Simulation summary

the trigonal CaMgPt2Al2(10-10) surface in P-3m1, #164 (film thickness 11.4 Å) was studied in MACE-MPA-0 (machine-learned potential), where its surface energy σ equals 1.44 J/m^2. A neutral vacant Ga site in tetragonal VZn2Ga in P4/mmm, #123 (cell size N_atoms = 32) was studied in DFT-LDA, where its DOS within ~0.4 eV of E_F equals 0.453 states/eV per atom.